Computed values

Formula, Space group, Case, Method, Remark, Result
RhNb4, "R-3m, no. 166", -, DFT-LDA, doubtful: it includes the strain energy of another functional's geometry, formation energy -0.14 eV per atom
RuTi3, "P4/mmm, no. 123", -, DFT (r2SCAN), -, density of states within about 0.4 eV of the Fermi level 1.105 states/eV per atom
IrTaSi, "Pnma, no. 62", "Zr(Ta), 1 out of 8", r²SCAN+SOC, doubtful: it includes the strain energy of another functional's geometry, substitution energy -0.94 eV
Ga2LaSr(010) surface, "P2_1/m, no. 11", 8.7 Å thick, hybrid DFT (HSE06), -, work function 2.74 eV
VZr6Te2, "P-62m, no. 189", "Br(Te), Br doping level: 16.7%", SOGGA, -, density of states within about 0.4 eV of the Fermi level 0.886 states/eV per atom
Pb2MgS3(11-20) surface, "P-3m1, no. 164", 12.0 Å thick, hybrid DFT (HSE06), "doubtful: the cells may differ in a second way, such as a distortion that only some of them made, so their differences needn't come from the stated change", surface energy 0.29 J/m²
Cr2HfZrN4, R3m, "C substituting for N (site 4 of 8), 4.17% C", hybrid DFT (HSE06), -, net spin moment of the cell 28.39 μB; largest spin moment on one atom 2.570 μB
Au2V4CN(10-10) surface, "P-3m1, no. 164", 5.0 Å thick, DFT (PBEsol), -, surface energy 2.69 J/m²
InLaOSe2, "P4/nmm, no. 129", -, DFT (r2SCAN), -, calculated smallest direct gap 1.200 eV
GaAgP2Se6, "P-31c, no. 163", "sheet, 1L nanosheet", HSE12, -, electron affinity 4.04 eV
bismuth dioxide(001) surface, "C2/c, no. 15", 11.9 Å thick, r²SCAN+D3(BJ), -, work function 6.62 eV
ordered In0.2Al0.8Sb(100) surface, "I-4, no. 82", 4.9 Å thick, DFT (PBEsol), -, electron affinity 4.45 eV